Simulation summary

Task: estimate the GGA-PBEsol result for rhombohedral BeZn5S4Te2 in R3.
Answer: formation energy -0.61 eV per atom

Task: estimate the SevenNet-0 (machine-learned potential) result for MoCu3 in Pmmn.
Answer: volume 12.7 Å3/atom

Q: What does HSE give for orthorhombic Sr4Pd8Bi3Sb in Fmm2 (+3% biaxial strain in the (010) plane)?
A: The electronic DOS in a window of about ±0.4 eV centered on the Fermi energy is 0.303 states/eV per atom, the ΔE vs. the undeformed cell is 12.87 meV/atom and the average in-plane stress (tensile positive) is 2.683 GPa.

Task: estimate the DFT-LDA result for Al3N2As in R32 (remark: doubtful: it includes the strain energy of another functional's geometry).
Answer: formation energy -0.69 eV per atom